First-principles data

## MnPtFe4 (Cmmm)
PET-OMat-S (machine-learned potential) results
shear modulus (Hill average): 64.86 GPa
Young's modulus (Hill average): 168.7 GPa
Poisson's ratio (Hill average): 0.301
longitudinal speed of sound in a polycrystal: 4.733 km/s
transverse speed of sound in a polycrystal: 2.526 km/s
elastic Debye temperature: 358.3 K